Calculated properties

Q: What does transition-state theory on rev-vdW-DF2//r²SCAN+rVV10 (no better than guessing on published processes) give for the initial uptake of bis(cyclopentadienyl)cobalt after the inhibitor acetylacetone (enol) (100 Pa; a layer with a one-molecule gap in each cell wherever it stays) on clean Cu(111) surface versus an a-SiO2 surface with 4.1 OH groups per nm² (precursor at 10 Pa) (remark: this method missed its lab check on sticking probabilities; first steps on ideal surfaces, not a film's selectivity; one patch of a glass that a learned potential made; the slab has a lower form; this approach missed its lab check on selectivity; uptake on Cu(111) is rough)?
A: The log10 of the uptake rate ratio of Cu(111) to SiO2 at 150 °C is 6.7, the log10 of the uptake rate ratio of Cu(111) to SiO2 at 250 °C is 4.2 and the log10 of the uptake rate ratio of Cu(111) to SiO2 at 350 °C is 2.6.